formula; symmetry; system; theory; remark; defect formation energy [eV]
HfN6Zr5; P-6m2; neutral nitrogen vacancy defect (site 1 of 3), 48-atom host supercell, chemical potentials taken from the elemental phases; HSE06; doubtful: it includes the strain energy of another functional's geometry; 3.49
Ba6HfO8; Fm-3m; neutral interstitial argon atom, 30-atom host supercell, chemical potentials taken from the elemental phases; r2SCAN; -; 0.19